First-principles data

When a neutral Ta vacancy defect (next to 3 C and 1 N) in Ta2CN (P3m1) (36 atoms/cell) is calculated with r2SCAN+D3(BJ), the average DOS within approximately ±0.4 eV of the Fermi level is 0.389 states/eV per atom. When Ta-site vanadium in TaNbWP3 (P3m1) (1 out of 4) is calculated with DFT (PBE), the average DOS within approximately ±0.4 eV of the Fermi level is 0.363 states/eV per atom. When Co-site Ni in β-CoAl (6.25% Ni doping) is calculated with DFT (PBEsol) (remark: doubtful), the average DOS within approximately ±0.4 eV of the Fermi level is 0.475 states/eV per atom. We ran DFT (PBEsol) on HfZr4N5 (Immm) and found that its average DOS within approximately ±0.4 eV of the Fermi level is 0.310 states/eV per atom. When Nb-site Fe (next to 6 S) in Nb2S3Se (P3m1) (1 out of 8) is calculated with GFN1-xTB (tight binding) (remark: doubtful: the cells may differ in a second way, such as a distortion that only some of them made, so their differences needn't come from the stated change), the average DOS within approximately ±0.4 eV of the Fermi level is 0.819 states/eV per atom. We ran DFT (PBEsol) on a neutral Pd vacancy defect (site 1 of 3) in ZrAl3-type Pd3Tl (32 atoms/cell) and found that its average DOS within approximately ±0.4 eV of the Fermi level is 0.437 states/eV per atom. When VNbC2 (C2/m) is calculated with DFT (PBE), the average DOS within approximately ±0.4 eV of the Fermi level is 0.480 states/eV per atom. When Zr-site Mo in Zr2InN (P6_3/mmc) (1 out of 16) is calculated with DFT (r2SCAN), the average DOS within approximately ±0.4 eV of the Fermi level is 0.412 states/eV per atom. We ran DFT (PBEsol) on PtSn4 (Ccce) and found that its average DOS within approximately ±0.4 eV of the Fermi level is 0.346 states/eV per atom. We ran DFT (PBE) on Pd-site Cu in PdSe (P-3m1) (1 out of 18) and found that its average DOS within approximately ±0.4 eV of the Fermi level is 0.564 states/eV per atom. We ran LAK on a neutral vanadium vacancy defect in VSnO4 (Cmmm) (24 atoms/cell) (remark: doubtful) and found that its average DOS within approximately ±0.4 eV of the Fermi level is 0.023 states/eV per atom. We ran SCAN on PtNiSi2 (Pm) and found that its average DOS within approximately ±0.4 eV of the Fermi level is 0.280 states/eV per atom. We ran PW91 on Ag-site Zn (site 1 of 3) in Li3Ag3Sn2 (Pmmm) (16.7% Zn doping) and found that its average DOS within approximately ±0.4 eV of the Fermi level is 0.311 states/eV per atom. We ran DFT (r2SCAN) on a neutral Si vacancy (site 2 of 3) in Si4GeSn3 (P2) (32-atom cell) and found that its average DOS within approximately ±0.4 eV of the Fermi level is 0.181 states/eV per atom. When CSn7 (P-43m) is calculated with DFT (PBEsol), the average DOS within approximately ±0.4 eV of the Fermi level is 0.361 states/eV per atom. When a neutral Mo vacancy defect in MoN (P3m1) (36 atoms/cell) is calculated with DFT (PBEsol), the average DOS within approximately ±0.4 eV of the Fermi level is 0.452 states/eV per atom. When Ag-site Au in SmAgCu4 (F-43m) (1 out of 4) is calculated with DFT (PBEsol) (remark: not the ground state; doubtful), the average DOS within approximately ±0.4 eV of the Fermi level is 1.440 states/eV per atom and the spin polarization P close to the Fermi level is 66.88 %. When O-site N in CsOs2O6 (I4_1/amd) (1 out of 24) is calculated with DFT (PBE) (remark: doubtful: the average over energy may be far from the value at the Fermi level itself, and can even change the other way), the average DOS within approximately ±0.4 eV of the Fermi level is 0.533 states/eV per atom. When NbWS4 (Pmmn) is calculated with DFT (PBE) (remark: doubtful), the average DOS within approximately ±0.4 eV of the Fermi level is 0.425 states/eV per atom. We ran DFT (PBE) on a neutral Nb-on-Ta antisite in TaNbC2 (P-6m2) (32 atoms/cell) and found that its average DOS within approximately ±0.4 eV of the Fermi level is 0.376 states/eV per atom. We ran revPBE on TiMn2B6 (R-3m) and found that its average DOS within approximately ±0.4 eV of the Fermi level is 0.401 states/eV per atom, its spin polarization P close to the Fermi level is 11.55 % and its maximum local spin moment is 2.492 Bohr magnetons. When the neutral Ni self-interstitial in PtNi2Cu2Al5 (P3m1) (30 atoms/cell) is calculated with DFT (PBE), the average DOS within approximately ±0.4 eV of the Fermi level is 0.327 states/eV per atom. When vanadium-site Ti in VW (Cmmm) (6.25% Ti doping) is calculated with DFT (PBE), the average DOS within approximately ±0.4 eV of the Fermi level is 0.905 states/eV per atom. We ran DFT (PBE) on dhcp Al and found that its average DOS within approximately ±0.4 eV of the Fermi level is 0.405 states/eV per atom. When CoNi3Si8 (Pm-3m) is calculated with DFT (r2SCAN), the average DOS within approximately ±0.4 eV of the Fermi level is 0.161 states/eV per atom. We ran DFT-LDA on TiW2MoSe4Te3S (Pm) and found that its average DOS within approximately ±0.4 eV of the Fermi level is 0.345 states/eV per atom. We ran LDA (VWN) on Mo2CuAl5 (P4/mmm) and found that its average DOS within approximately ±0.4 eV of the Fermi level is 0.203 states/eV per atom. When HfMoN2 (P-6m2) is calculated with SCAN, the average DOS within approximately ±0.4 eV of the Fermi level is 0.502 states/eV per atom. We ran DFT (PBEsol) on Sn2CGe (P-4m2) and found that its average DOS within approximately ±0.4 eV of the Fermi level is 0.198 states/eV per atom. We ran DFT-LDA on Sb3O7F (Cmmm) and found that its average DOS within approximately ±0.4 eV of the Fermi level is 0.086 states/eV per atom. We ran DFT (r2SCAN) on Ti-site Mo in Ti2HfCN2 (P-3m1) (1 out of 8) and found that its average DOS within approximately ±0.4 eV of the Fermi level is 0.286 states/eV per atom. When P substituting for Ta (site 2 of 2) in TaC (P63mc) (1 in 16) is calculated with vdW-DF-cx, the average DOS within approximately ±0.4 eV of the Fermi level is 0.349 states/eV per atom.